r2SCAN+rVV10 gives SiMeCl3 adsorbed on bare Cu(111) (coverage 1.14 per nm², intact) (remark: this method missed its lab check; at best metastable, as a reacted form is lower in r2SCAN+rVV10) a binding energy to the surface (negative if bound) of -0.53 eV. r2SCAN+rVV10 gives the reaction [C4H9S]* + WCl5 → Cl* + [C4H9S]WCl4 at a full inhibitor layer of butanethiol (bound by BuSH → C4H9S* + ½ H2; 5.6 per nm²), less one molecule per cell, on bare TiN(100) slab (1.78 nm² cell) (remark: not checked against measurements; in the adsorbed product the ligand only bridges to the surface; other bonds change too; the reference layer relaxed to a lower form) a reaction energy to the adsorbed products, relative to the separated reactants of -1.20 eV. harmonic transition-state theory on rev-vdW-DF2 predicts that the reaction HiPr-amd* → iPr-amd* + H* on Al-terminated θ-CuAl2(001) (HiPr-amd: N,N'-diisopropylacetamidine, iPr-amd: N,N'-diisopropylacetamidinate) (remark: this method missed its lab check on barriers) has a log10(k_f/s⁻¹) at 200 °C of 3.8, a log10(k_f/s⁻¹) at 300 °C of 5.6, a log10(k_f/s⁻¹) at 400 °C of 6.8, a base-10 logarithm of the per-site reverse rate constant in s⁻¹ at 300 °C and unit coverages of 1.5 and a base-10 logarithm of the reactive sticking coefficient at 300 °C of -0.1. ωB97M-V//ωB97X-D3(BJ) gives gaseous TaHF (name: fluorohydridotantalum) (remark: a ground state's spin is unsure) a Ta 5d character of the orbital vacated on vertical ionization of 84 %, a Ta 6s character of the orbital vacated on vertical ionization of 7 %, a share of the vertical-ionization hole orbital not accounted for by the isolated atoms' occupied shells of 6 % and a r_rms of the orbital vacated on vertical ionisation of 1.4 Å. ωB97M-V//ωB97X-D3(BJ) gives cleavage of free OsH₄⁺ into OsH₃ and H with the charge retained on the H fragment (remark: not checked against measurements) a dissociation energy (T = 0 K) of 7.92 eV. r²SCAN gives low-density amorphous InGaZnO₄ (5.53 g/cm³) with one O atom replaced by F (at an O site originally bonded to Zn at 2.07 Å, In at 2.09 Å, In at 2.15 Å, Zn at 2.17 Å, Fermi level at the conduction band minimum, against ½F2 and ½O2) (remark: a learned potential made the glass; not checked against measurements; one site in one model) a formation energy at charge +1 of -1.15 eV. harmonic transition-state theory on rev-vdW-DF2 gives the reaction SiH2F* → SiH2* + F* on Rh(211) (remark: this method missed its lab check on barriers; only an estimate, as no saddle converged) a base-10 logarithm of the per-site reverse rate constant in s⁻¹ at 300 °C and unit coverages of 6.3. ωB97M-V/SMD//B3LYP-D4 with 12 explicit outer waters gives aqueous [MoO3(C3H4O3)]²⁻ (trigonal bipyramidal, singlet, ligand bound by 1 alcohol O and 1 carboxyl O; ligand, in any protonation state: L-lactate) a total IAO charge on the outer water molecules of -0.52 e.